Calculated properties

compound, functional, minimum adsorbate–surface C–Al distance [Å], minimum adsorbate–surface N–Al distance [Å], "r_max(C–N), adsorbate-internal bonds [Å]", intramolecular C–C bond length of the adsorbed species [Å]
"CH3NC(CH3)NCH2 on the Al/Cu-terminated η2-CuAl(001) surface, with a the longest and b the shortest cell axis", rev-vdW-DF2, 2.06, 1.94, 1.47, 1.51